DFT results

| compound | symmetry | system | theory | remark | result |
|---|---|---|---|---|---|
| SrMgIrO6 (11-20) surface | No. 149 | 10.4 Å thick film | rMS-RPBEl | doubtful: the gap is so narrow that the bands may be crossed or inverted | calculated smallest direct gap 0.133 eV |
| Pb3Zr2TiO9 | P3m1 | neutral Li interstitial, 30-atom cell | r2SCAN+rVV10 | - | total magnetic moment per cell 1 μB; maximum atom-resolved spin moment 0.406 μB |
| AgZn2AlSe4 | No. 121 | antimony on the selenium site, 1/16 substitution | r2SCAN | - | a 5.824 angstrom; unit-cell parameter c 11.32 angstrom; mean dopant-site bond length (CN = 4) 2.614 angstrom; per-atom volume change ΔV/V0 1.434 % |
| Mg9In2Al | No. 123 | gallium on the magnesium site (site 1 of 4), 1/36 substitution | SOGGA | - | D(E) averaged from about 0.4 eV below to about 0.4 eV above EF 0.399 states/eV per atom |